Simulation summary

formula	case	functional	remark	result
In₂SeTe bilayer of GaSe-type layers in AbbA BccB stacking, the lower layer Te-In-In-Se and the upper Se-In-In-Te from the bottom	stacking written from the bottom layer up, anion sites capitalized	HSE06 on r2SCAN+rVV10 geometries	not checked against measurements	valence band maximum relative to the vacuum above (at 0.12 of the way from Γ to K) -5.652 eV; share of the valence band maximum on layer 1 from the bottom 53 %; share of the valence band maximum on layer 2 from the bottom 47 %; conduction band minimum relative to the vacuum above (at Γ) -4.102 eV; share of the conduction band minimum on layer 1 from the bottom 45 %; share of the conduction band minimum on layer 2 from the bottom 55 %
bilayer of GaSe-type GaInSe2 (Se-In-Ga-Se from the bottom) on ZrSe2 in AbC AbbA stacking	stacking order: bottom → top, anions: uppercase, in-plane lattices: strained to match	r2SCAN+rVV10	not checked against measurements	valence band maximum relative to the vacuum above (at Γ) -5.771 eV; share of the valence band maximum on layer 1 from the bottom 97 %; share of the valence band maximum on layer 2 from the bottom 3 %; conduction band minimum relative to the vacuum above (at M) -4.817 eV; share of the conduction band minimum on layer 1 from the bottom 99 %; share of the conduction band minimum on layer 2 from the bottom 1 %
Janus monolayer of SnS-type SiGeS₂ with the SiS half above and the GeS half below	polar initial guess, then relaxed	HSE06 on r2SCAN+rVV10 geometries	not checked against measurements; another form is lower than the polar one	valence band maximum relative to the vacuum above (at Γ) -5.992 eV; conduction band minimum relative to the vacuum above (at 0.83 of the way from Γ to Y) -3.820 eV
antiparallel bilayer of GaSe-type AlSe on SnS₂ in AbC AccA stacking	stacking order: bottom → top, anions: uppercase, in-plane lattices: strained to match	optB86b-vdW	not checked against measurements	valence band maximum relative to the vacuum above -5.980 eV; conduction band minimum relative to the vacuum above -5.291 eV
a parallel bilayer of GaSe in AbbA BccB stacking	under a vertical pressure of 1 GPa, sites lettered from the bottom, anions in capitals	rev-vdW-DF2 with spin-orbit coupling	not checked against measurements	valence band maximum relative to the vacuum above (at 0.14 of the way from Γ to K) -5.584 eV; share of the valence band maximum on layer 1 from the bottom 49 %; share of the valence band maximum on layer 2 from the bottom 51 %; conduction band minimum relative to the vacuum above (at Γ) -4.310 eV; share of the conduction band minimum on layer 1 from the bottom 50 %; share of the conduction band minimum on layer 2 from the bottom 50 %
bilayer of BP on WSSe in AbA Ba stacking (sites lettered from the bottom, anions upper case, WSSe as Se-W-S from the bottom)	stacking order: bottom → top, anions: uppercase, in-plane lattices: strained to match	rev-vdW-DF2	not checked against measurements	valence band maximum relative to the vacuum above -5.350 eV; conduction band minimum relative to the vacuum above -4.377 eV
bilayer of boron phosphide on MoSSe (Se-Mo-S from the bottom) in AbA Cb stacking	stacking order: bottom → top, anions: uppercase, in-plane lattices: strained to match	HSE06 on r2SCAN+rVV10 geometries	not checked against measurements	valence band maximum relative to the vacuum above (at K) -5.507 eV; share of the valence band maximum on layer 1 from the bottom 9 %; share of the valence band maximum on layer 2 from the bottom 91 %; conduction band minimum relative to the vacuum above (at K) -4.145 eV; share of the conduction band minimum on layer 1 from the bottom 23 %; share of the conduction band minimum on layer 2 from the bottom 77 %
R-type (parallel) bilayer GaS with the stacking sequence AbbA BccB	with -4% biaxial strain applied, stacking notation starts at the bottom, capitals mark anions	HSE06 on r2SCAN+rVV10 geometries	not checked against measurements	valence band maximum relative to the vacuum above (at 0.26 of the way from Γ to K) -6.815 eV; share of the valence band maximum on layer 1 from the bottom 49 %; share of the valence band maximum on layer 2 from the bottom 51 %; conduction band minimum relative to the vacuum above (at K) -3.659 eV; share of the conduction band minimum on layer 1 from the bottom 99 %; share of the conduction band minimum on layer 2 from the bottom 1 %
an α-In2Se3-type monolayer of Ga2SeTe2 (Te-Ga-Se-Ga-Te from the bottom)	relaxed from a polar start, fourfold metal below and sixfold above	r2SCAN+rVV10	not checked against measurements; the polar form has no barrier to reversal; another form is lower than the polar one	valence band maximum relative to the vacuum above (at 0.09 of the way from Γ to M) -5.668 eV; conduction band minimum relative to the vacuum above (at M) -4.799 eV
α-In₂Se₃-type Al₂SSe₂ monolayer ordered S-Al-Se-Al-Se upward	relaxed from polar initial positions, fourfold metal on the lower side, sixfold on the upper	r2SCAN	not checked against measurements; another form is lower than the polar one	valence band maximum relative to the vacuum above -6.701 eV; conduction band minimum relative to the vacuum above -5.077 eV
bilayer of WSiGeN4 (N-Si-N-W-N-Ge-N from the bottom) on MoSi2N4 in AbBcBbA BaAcAaB stacking	stacking order: bottom → top, anions: uppercase, in-plane lattices: strained to match	rev-vdW-DF2	not checked against measurements	valence band maximum relative to the vacuum above -5.836 eV; conduction band minimum relative to the vacuum above -4.495 eV
α-In₂Se₃-structured bilayer In₂S₃ with cation coordination 6-4-4-6 and site sequence AcBbA BcCaB from bottom to top	vertical pressure Pz = 4 GPa, site labels in bottom-up order, uppercase anions	LDA	not checked against measurements; a layer's own planes slip at some shifts, so it may keep its form only by symmetry	valence band maximum relative to the vacuum above -7.206 eV; conduction band minimum relative to the vacuum above -6.245 eV
SnS-type SnGeSeTe monolayer with an upper Ge–Te sublayer and a lower Sn–Se sublayer	polar initial guess, then relaxed	PBEsol	not checked against measurements	valence band maximum relative to the vacuum above -4.331 eV; conduction band minimum relative to the vacuum above -3.780 eV
PtSSe (Se-Pt-S from the bottom) on ZrS₂ bilayer in AbC BcA stacking	stacking order: bottom → top, anions: uppercase, in-plane lattices: strained to match	optB86b-vdW	not checked against measurements	valence band maximum relative to the vacuum above -6.519 eV; conduction band minimum relative to the vacuum above -6.091 eV
ZrSSe (Se-Zr-S from the bottom) on ZrS₂ bilayer in AbC AbC stacking	stacking order: bottom → top, anions: uppercase, in-plane lattices: strained to match	r2SCAN+rVV10	not checked against measurements	valence band maximum relative to the vacuum above (at Γ) -6.163 eV; share of the valence band maximum on layer 1 from the bottom 0.00 %; share of the valence band maximum on layer 2 from the bottom 100 %; conduction band minimum relative to the vacuum above (at M) -5.235 eV; share of the conduction band minimum on layer 1 from the bottom 65 %; share of the conduction band minimum on layer 2 from the bottom 35 %
α-In₂Se₃-type monolayer of GaInTe₃ (Te-Ga-Te-In-Te from the bottom)	polarization-flipped form with the fourfold metal on top, at the lattice of the polar form with the fourfold metal at the bottom	PBEsol	not checked against measurements	valence band maximum relative to the vacuum above -4.619 eV; conduction band minimum relative to the vacuum above -4.352 eV
parallel bilayer of GaSe-type AlTe in AbbA BccB stacking	stacking written from the bottom layer up, anion sites capitalized	optB86b-vdW	not checked against measurements	valence band maximum relative to the vacuum above -5.200 eV; conduction band minimum relative to the vacuum above -3.768 eV
6-layer MoS₂ with AbA BcB CaC AbA CaC BcB stacking	stacking written from the bottom layer up, anion sites capitalized	HSE06 on r2SCAN+rVV10 geometries	not checked against measurements	valence band maximum relative to the vacuum above (at Γ) -5.679 eV; share of the valence band maximum on layer 1 from the bottom 1 %; share of the valence band maximum on layer 2 from the bottom 8 %; share of the valence band maximum on layer 3 from the bottom 27 %; share of the valence band maximum on layer 4 from the bottom 40 %; share of the valence band maximum on layer 5 from the bottom 21 %
a parallel bilayer of GaSe-type AlSe on PtSe2 in AbC BccB stacking	sites lettered from the bottom, anions in capitals, strained to a common lattice	LDA	not checked against measurements	valence band maximum relative to the vacuum above -5.485 eV; conduction band minimum relative to the vacuum above -4.312 eV
an α-In2Se3-type monolayer of Ga2Se2Te (Se-Ga-Se-Ga-Te from the bottom)	relaxed from a polar start, fourfold metal below and sixfold above	r2SCAN	not checked against measurements; another form is lower than the polar one	valence band maximum relative to the vacuum above -5.264 eV; conduction band minimum relative to the vacuum above -4.957 eV
stack of two identically oriented WSi₂N₄ monolayers in the AbBcBbA BcCaCcB arrangement	vertical pressure Pz = 2 GPa, site labels in bottom-up order, uppercase anions	HSE06 on r2SCAN+rVV10 geometries	not checked against measurements	valence band maximum relative to the vacuum above (at Γ) -5.311 eV; share of the valence band maximum on layer 1 from the bottom 95 %; share of the valence band maximum on layer 2 from the bottom 5 %; conduction band minimum relative to the vacuum above (at K) -2.808 eV; share of the conduction band minimum on layer 1 from the bottom 0.00 %; share of the conduction band minimum on layer 2 from the bottom 100 %
6-layer stack of BN in Ab Ca Ab Bc Ab Bc stacking	stacking written from the bottom layer up, anion sites capitalized	optB86b-vdW	not checked against measurements	valence band maximum relative to the vacuum above -5.769 eV; conduction band minimum relative to the vacuum above -1.589 eV
α-In₂Se₃-type monolayer of GaInS₃ (S-Ga-S-In-S from the bottom)	relaxed from polar initial positions, fourfold metal on the lower side, sixfold on the upper	PBEsol with spin-orbit coupling	not checked against measurements	valence band maximum relative to the vacuum above (at Γ) -6.808 eV; conduction band minimum relative to the vacuum above (at Γ) -5.911 eV
a 6-layer stack of WSe2 in AbA CaC AbA BcB CaC AbA stacking	sites lettered from the bottom, anions in capitals	HSE06 on r2SCAN+rVV10 geometries	not checked against measurements	valence band maximum relative to the vacuum above (at Γ) -5.313 eV; share of the valence band maximum on layer 1 from the bottom 0.00 %; share of the valence band maximum on layer 2 from the bottom 2 %; share of the valence band maximum on layer 3 from the bottom 11 %; share of the valence band maximum on layer 4 from the bottom 31 %; share of the valence band maximum on layer 5 from the bottom 41 %
antiparallel heterostructure with CdI₂-type ZnBr₂ as the upper layer and SnSe₂ as the lower layer, AbC AcB stacked	stacking order: bottom → top, anions: uppercase, in-plane lattices: strained to match	LDA	not checked against measurements	valence band maximum relative to the vacuum above -5.817 eV; conduction band minimum relative to the vacuum above -5.163 eV
bilayer of MoSiGeN4 (N-Si-N-Mo-N-Ge-N from the bottom) on MoSiGeN4 (N-Ge-N-Mo-N-Si-N from the bottom) in AbBcBbA BaAcAaB stacking	stacking written from the bottom layer up, anion sites capitalized	HSE06 on r2SCAN+rVV10 geometries	not checked against measurements	valence band maximum relative to the vacuum above (at Γ) -6.143 eV; share of the valence band maximum on layer 1 from the bottom 50 %; share of the valence band maximum on layer 2 from the bottom 50 %; conduction band minimum relative to the vacuum above (at K) -4.295 eV; share of the conduction band minimum on layer 1 from the bottom 50 %; share of the conduction band minimum on layer 2 from the bottom 50 %
a bilayer of GaSe-type Ga2SeTe (Se-Ga-Ga-Te from the bottom) on ZrSe2 in AbC AbbA stacking	sites lettered from the bottom, anions in capitals, strained to a common lattice	LDA	not checked against measurements; rough, as the gap is nearly or fully closed	valence band maximum relative to the vacuum above -4.878 eV; conduction band minimum relative to the vacuum above -4.874 eV
Janus monolayer of SnS-type PbSnTe₂ with the SnTe half above and the PbTe half below	polar initial guess, then relaxed	r2SCAN	not checked against measurements	valence band maximum relative to the vacuum above -4.563 eV; conduction band minimum relative to the vacuum above -3.363 eV
PtSe₂(1L)/Al₂Se₃(1L) stack (polar Al₂Se₃, α-In₂Se₃ prototype)	commensurate 1×1 on 1×1 cell with the polar layer strained, its dipole moment away from PtSe₂, contact on its octahedrally coordinated side	HSE06 on r2SCAN+rVV10 geometries	not checked against measurements	valence band maximum relative to the vacuum above (at Γ) -6.104 eV; share of the valence band maximum on layer 1 from the bottom 0.00 %; share of the valence band maximum on layer 2 from the bottom 100 %; conduction band minimum relative to the vacuum above (at M) -4.842 eV; share of the conduction band minimum on layer 1 from the bottom 98 %; share of the conduction band minimum on layer 2 from the bottom 2 %